Simulation summary

ωB97M-V/SMD//B3LYP-D4 predicts that silicon–carbon bond cleavage by the F⁻ ion in water for SiC or SiCO modeled as the cluster Si(OH)3-CH2SiH3 (1 further explicit water, etchant at 1 mol/L, associative path) (remark: this method missed its lab check; with so few waters the separated reactants lie too high, so the etchant seems too reactive) has an electronic energy of the pre-reaction complex with respect to the separated reactants of -60.4 kJ/mol, an electronic energy of transition state 1 (silicon–fluorine bond formation) referenced to the infinitely separated reactants of -40.7 kJ/mol, an electronic energy of the intermediate adduct with respect to the isolated reactants of -51.5 kJ/mol, an electronic energy of TS2 (Si-C bond cleavage and H transfer) relative to the separated reactants of 51.5 kJ/mol and an electronic energy of the product complex relative to the isolated reactants of -120.7 kJ/mol. DFT-HSE06 predicts that a vacancy of S beside a vacancy of S in the same plane in free-standing monolayer 2H-WS2 (remark: not checked against measurements) has a formation energy of the neutral defect relative to α-S of 6.11 eV, an energy of formation when neutral, tungsten-rich environment of 3.37 eV and an energy of formation when neutral, sulfur-rich environment of 6.11 eV. DFT-HSE06 gives a molybdenum interstitial defect in FeSi-type RuSi (P213, no. 198) (remark: a lower state may be missing; a further charge may be stable; this method missed its lab check) a lowest stable charge state q of 0.00 e. ωB97M-V//ωB97X-D3(BJ) gives the gas-phase dissociative electron attachment e⁻ + GeEtCl → GeEt + Cl⁻ (remark: not checked against measurements) a thermodynamic threshold (T = 0 K) of 0.59 eV. DFT-HSE06 predicts that beryllium on the silicon site in α-quartz SiO2 (charge -1, spin 1/2, about C1 symmetry, nucleus: O with 1 Si at 1.61 Å and 1 Be at 1.65 Å, with the most spin) (remark: the sign means little, as η is near 1) has a nuclear quadrupole coupling constant of ¹⁷O of 7.98 MHz and an EFG asymmetry parameter η of 0.96. DFT-PBEsol gives LaCuGe2 (lanthanum copper germanide) (Cmcm, no. 63) (r2SCAN-relaxed structure, c < a < b) a mean Fermi velocity v_F of 6.28 ×10⁵ m/s. DFT-r2SCAN predicts that the (20-25) twin interface in WC-type TaN has a minimum N-N distance of 2.48 Å, a nearest-neighbor N-Ta distance (shortest) of 2.08 Å and a minimum Ta-Ta distance of 2.78 Å. r2SCAN+rVV10 predicts that an Rh(110) substrate with a pseudomorphic Fe coating (1 ML film) (remark: the slab's magnetism may be an artefact) has a work function of 4.10 eV, a minimum first-layer–substrate Rh distance of 2.48 Å, a net atomic charge from Bader analysis, per first-layer atom of 0.52 e, an abs(μ_spin) per atom (Hirshfeld, top layer) of 3.46 μB and a d-band center (ε_d) of the topmost layer relative to E_F of -1.80 eV. TASK on r2SCAN geometries predicts that Be-substituted InAs (F-43m, 3.7% Be occupancy on the In site, 6.6×10²⁰ cm⁻³) (ordered neutral dopants, r2SCAN+rVV10 lattice parameters of the pristine host, spin-orbit coupling neglected) (remark: not checked against measurements) has a distance of E_F below the VB edge of 0.198 eV and a height of the conduction-band minimum (CBM) above the Fermi energy of 0.897 eV. r2SCAN+rVV10 gives polar orthorhombic (Pca21) ZrO2 with Y on 12.5% of the cation sites and Ta on 12.5% of the cation sites (stress-free, one quasi-random Zr24Y4Ta4O64 cell, uniform polarization reversal through the tetragonal structure) a V‡ per cation site of 34.31 Å³ and a theoretical bandgap (at the transition state) of 4.23 eV. r2SCAN+rVV10 predicts that initially bare amorphous HfO2, after replacing 0.8 O per nm² by 2 F each (1.20 nm² cell) (remark: one patch of a glass that a learned potential made) has a Q_Bader (mean, before modification) of surface Hf that ends up bonded to 1 added F of 2.68 e, a mean net atomic charge (Bader) after modification, surface Hf with 1 added F neighbors of 2.74 e, a mean d(Hf–O) of intact back bonds, pre-modification, surface Hf receiving 1 added F of 2.149 Å and a mean d(Hf–O) of intact back bonds, post-modification, surface Hf with 1 added F of 2.125 Å. r2SCAN+rVV10 gives the reaction GaCl3(g) → GaCl2* + Cl* (dissociative adsorption; the two halves go to opposite ends of two neighbouring dimers) at whichever two nearby dimer atoms give the lowest path (bare Ge and bare Ge) on clean Ge(001)-2×1 (2.56 nm² cell) (remark: this method missed its lab check on barriers; a higher saddle may lie on the way; a lower path may exist; other bonds change too) a barrier for the reverse reaction of 0.65 eV. r2SCAN+rVV10 gives the etch step (*Si)GeI3 + HCl(g) → *SiH + GeI3Cl(g) (HCl breaking the last Ge-Si back bond) on Si(111), with one H on each top Si atom (1.15 nm² cell) a ZPE correction to the activation energy from the adsorbed state of -0.10 eV, a zero-point correction to the apparent activation barrier, measured from the separated reactants of -0.07 eV, a zero-point vibrational energy correction to the adsorption energy before reaction of 0.03 eV and a ΔZPE of reaction (separated reactants → separated products) of 0.05 eV. optB88-vdW//rev-vdW-DF2 predicts that a (213) slab of Al3Ti intermetallic (I4/mmm, no. 139) (outer planes as cut: Ti/Al/Al/Al at depths of 0.0/0.4/0.7/1.1 Å, axes: 3.8 × 3.8 × 8.6 Å) (remark: not checked against measurements) has a surface energy (at mid-range chemical potentials) of 2.13 J/m². DFT-r2SCAN gives N bound to the Ti vacancy in TiSi (titanium silicide) (Pnma, no. 62) (N with 2 Si and 3 Ti neighbors, including Ti vacancy formation, chemical potentials from gaseous N2 for N and the pure element for Ti) (remark: not checked against measurements) a solution energy E_sol excluding zero-point energy of 3.29 eV and a zero-point-corrected energy of solution ΔE_sol of 3.29 eV. DFT-r2SCAN predicts that an In atom (bonded to 4 O and 1 H; to 5 O without the defect; 1.83 Å from the defect) at interstitial H (charge -1; as H on metal; nearest metals Ga at 1.8 Å, In at 1.8 Å, Zn at 2.9 Å, In at 3.0 Å and In at 3.3 Å) in amorphous phase of In-Ga-Zn-O with 3:1:2 cation stoichiometry (remark: not checked against measurements; a learned potential made the glass; usually not the lowest form at this charge; without the cell's charged background, about 0.2 eV higher per unit of positive charge; with the core hole its sign may differ) has an In 1s binding energy shift in the initial-state approximation, relative to the In mean in the pristine film of -0.01 eV and an In 1s binding energy shift in the initial-state approximation, relative to the same atom without the defect of -0.09 eV. RPBE on rescaled rev-vdW-DF2 geometries predicts that Ru(10-10) with one Ru atom 4.6 Å below the surface replaced by Sn (remark: the same calculation in rev-vdW-DF2 missed its lab check on pure metals) has a substitution energy E_sub (Sn from solid α-Sn, Ru to solid Ru) of 0.85 eV. optB88-vdW//rev-vdW-DF2 gives CH3OH adsorbed on CoAl(110) exposing both Al and Co atoms (remark: the same calculation in rev-vdW-DF2 missed its lab check on binding energies) an adsorption Gibbs free energy ΔG_ads(T, p) at T = 200 °C and p = 10 Pa, harmonic approximation of 0.49 eV, an adsorption Gibbs free energy ΔG_ads(T, p) at T = 300 °C and p = 10 Pa, harmonic approximation of 0.72 eV and an adsorption Gibbs free energy ΔG_ads(T, p) at T = 400 °C and p = 10 Pa, harmonic approximation of 0.94 eV. HISS predicts that a missing O atom near the SiO2-on-Si3N4 interface (layer: amorphous Si3N4, distance from interface 2: 0.4 Å, bonded atoms: 2 Si) (remark: one site in one model; a metastable level in HSE06; the same calculation in HSE06 missed its lab check) has an ε(+2/+1) − E_VBM, a-Si3N4 of 1.63 eV. scalar-relativistic r2SCAN predicts that an isolated neutral Ar–Te atom pair (lowest-lying electronic state obtained) has an energy separation of the two lowest-lying electronic configurations found at an internuclear distance of 0.3 Å of 0.04 eV, an energy separation of the two lowest-lying electronic configurations found at an internuclear distance of 0.35 Å of 0.10 eV, an energy separation of the two lowest-lying electronic configurations found at an internuclear distance of 0.4 Å of 0.90 eV, an energy separation of the two lowest-lying electronic configurations found at an internuclear distance of 0.5 Å of 0.97 eV, an energy separation of the two lowest-lying electronic configurations found at an internuclear distance of 0.6 Å of 0.33 eV and an energy separation of the two lowest-lying electronic configurations found at an internuclear distance of 0.9 Å of 0.10 eV. HISS predicts that a stack of amorphous HfO2 on amorphous SiO2 (model 2) (interface 2) (remark: one small model of the interface; the same calculation in HSE06 missed its lab check) has a ΔE_V, E_V(a-HfO2) − E_V(a-SiO2) of 0.58 eV and a ΔE_C = E_C(a-SiO2) − E_C(a-HfO2) of 1.61 eV. DFT-r2SCAN predicts that an O vacancy holding one H in amorphous In-Ga-Zn oxide (In:Ga:Zn = 4:1:1) (charge +1, with H bonded to In at 1.84 Å, In at 2.00 Å, and 2.66 Å from the nearest O) (remark: a learned potential made the glass; this method's wavenumbers just missed their lab check) has a highest harmonic wavenumber of H of 1398 1/cm and a net Bader charge of H of -0.42 e. DFT-r2SCAN predicts that shear displacement of 1/3[2-1-10] across the (0001) slip plane in SiC (P63mc, no. 186) (4H polytype, shuffle set, 3% compressive strain normal to the slip plane, work against the constant normal stress included) (remark: not checked against measurements) has a γ_us (normal relaxation only) of 4444 mJ/m², a fractional slip displacement at the energy maximum, relaxed only along the plane normal of 0.5 and a maximum restoring stress, relaxation along the plane normal only of 46.74 GPa. r2SCAN+rVV10 gives the band of the O-H stretch of OH bonded to three In (one mode per cell) at the reacting site before the step O-H* + MoO2Cl2 → O-MoO2Cl* + HCl on hydroxylated (111) facet of bixbyite-structured In2O3 with 3.4 bridged OH groups/nm² (in-plane cell area of 1.8 nm²) (remark: not checked against measurements) an infrared band strength per cell for out-of-plane polarisation of 16 km/mol. ωB97M-V//ωB97X-D3(BJ) gives the gas-phase dissociative electron attachment e⁻ + AlMe2(OCH2CF3) → AlMe(OCH2CF3)⁻ + CH3 (remark: not checked against measurements) a thermodynamic threshold (T = 0 K) of 2.14 eV. transition-state theory on r2SCAN+rVV10 predicts that the reaction RuCp2 → C10H9Ru* + H* (by C-H scission, with the H going to the surface's N; RuCp2 = bis(cyclopentadienyl)ruthenium) at a full inhibitor layer of acetic acid (bound by AcOH → C2H3O2* + ½ H2; 5.6 per nm²), less one molecule per cell, on pristine (100) surface of TiN (in-plane cell area 1.78 nm², pressure of the gas 10 Pa) (remark: not checked against measurements; with estimated vibrations) has a log10 of the first-order pre-exponential factor for reaction of the adsorbed species in s⁻¹ at 250 °C of 12.8 and a log10(k/s⁻¹) from the adsorbed state at 250 °C of -3.5. transition-state theory on optB88-vdW//r2SCAN+rVV10 gives the reaction Ru(PhEt)(Et-chd·H)* + H2 → Ru(Et-chd·H)(H2)* + PhEt (with the co-reactant's H-H bond parted) on amorphous TiO2 surface with OH groups at a density of 4.1 nm⁻², following the adsorption step Ru(PhEt)(Et-chd) + O-H* → O-Ru(PhEt)(Et-chd·H)* (in-plane cell area 1.46 nm², pressure of the gas 10 Pa) (remark: not checked against measurements; a lower path may exist; from a constrained structure, not a true saddle; one patch of a glass that a learned potential made; the precursor's own reaction is doubtful; with estimated vibrations) an Arrhenius E_a of the reaction from the adsorbed state at 250 °C of 0.56 eV, a log10(k/s⁻¹) from the adsorbed state at 250 °C of 6.2 and a log10 of the reactive uptake coefficient at 250 °C of -7.7. RPBE//rev-vdW-DF2 gives an adlayer of CH3C on Si-terminated NbSi2(10-12) (1.53 nm² cell) (remark: not checked against measurements; the surface itself rearranges) an average formation energy per adsorbate at a coverage of 6.5 nm⁻², relative to gas-phase CH4 and H2 of 2.65 eV, an average formation energy per adsorbate at a coverage of 7.8 nm⁻², relative to gas-phase CH4 and H2 of 2.77 eV, an average formation energy per adsorbate at a coverage of 9.8 nm⁻², relative to gas-phase CH4 and H2 of 3.09 eV and an average formation energy per adsorbate at a coverage of 10.4 nm⁻², relative to gas-phase CH4 and H2 of 3.28 eV. harmonic transition-state theory on rev-vdW-DF2 gives the reaction SiHN(CH3)2* → SiN(CH3)2* + H* on Si-terminated CoSi2(111) (remark: this method missed its lab check on barriers) a log10 k_fwd (s⁻¹) at 200 °C of 6.5, a log10 k_fwd (s⁻¹) at 300 °C of 7.7, a log10 k_fwd (s⁻¹) at 400 °C of 8.6 and a 300 °C reverse rate constant per site at unit coverages, log10(k/s⁻¹) of 6.6. CCSD(T)//ωB97X-D3(BJ) gives the removal of one hydrogen atom from an isolated SnH(OH)3 molecule to leave Sn(OH)3 (remark: not checked against measurements) a bond dissociation energy (BDE) at 0 K of 3.10 eV. r2SCAN+rVV10 gives w-CuI with a 180° domain wall on (10-10) ((10-10) inversion domain boundary, IDB* structure, ε_xx = ε_yy = -3% with z ∥ c) (remark: not checked against measurements; small changes of the gap are unreliable) a theoretical bandgap (of a single domain, on the supercell's k-mesh) of 1.72 eV, a theoretical bandgap (with the walls, on the supercell's k-mesh) of 1.65 eV, a VBM position relative to the single-domain VBM of -0.06 eV and a CBM relative to the single-domain CBM of -0.13 eV. r2SCAN-D4/SMD//B3LYP-D4 gives HCl-mediated Ge–O cleavage of GeF3-OSiH3 in water (cluster model for the oxide of SiGe) (associative reaction path, 1 M etchant as a preformed complex, 3 added explicit waters) (remark: this method missed its lab check) a relative Gibbs energy of the pre-reactive complex (25 °C, separated reactants as zero) of 33.3 kJ/mol, a ΔG for forming the first intermediate, an adduct, from the separate reactants at 25 °C of -29.2 kJ/mol, a Gibbs free energy of TS2 (Ge–O bond formation with H transfer) relative to the separated reactants at 25 °C of -18.5 kJ/mol, a G_rel of intermediate 2 (adduct, 25 °C, reference: reactants at infinite separation) of -37.4 kJ/mol, a Gibbs free energy change for forming the third intermediate (adduct) from the isolated reactants at 25 °C of -42.7 kJ/mol and a relative Gibbs energy of intermediate 4 (adduct, 25 °C, separated reactants taken as zero) of -21.1 kJ/mol.